Within transition-state theory on optB88-vdW//r2SCAN+rVV10 (no better than guessing on published processes), the initial uptake of tricarbonyl(trimethylenemethane)ruthenium after the inhibitor butylphosphonic acid (100 Pa; a full layer wherever it stays) on TiN(111) having a complete layer of O at the next N positions with H on one O in three, as against amorphous SiO2 with 4.1 OH/nm² (gas-phase precursor at a pressure of 10 Pa) (remark: r2SCAN+rVV10 missed its lab check on sticking probabilities; first steps on ideal surfaces, not a film's selectivity; one patch of a glass that a learned potential made; the limits are for a further step that takes 1 s or no time; the reference surface relaxed to a lower form; the slab has a lower form; this approach missed its lab check on selectivity; uptake on SiO2 may be too high; uptake on oxidised TiN is rough) is found to have a lower limit of log10 of the uptake rate on oxidised TiN over that on SiO2 (350 °C) of 1.3 and a upper limit of log10 of the uptake rate on oxidised TiN over that on SiO2 (350 °C) of 3.2.